Computed values

We ran HSE06 on ordered In0.5Al0.5P0.25As0.75 in P3m1 ((10-10) plane strained biaxially by -2.4%) and found that its lattice parameter c is 13.23 Å, its calculated density is 4.637 g/cm3, its mean distance to the closest neighbouring atom is 2.442 Å, its d_min(Al–first shell) is 2.341 Å, its distance from aluminum to the furthest atom in its first coordination sphere is 2.499 Å and its out-of-plane strain normal to (10-10) is 1.721 %.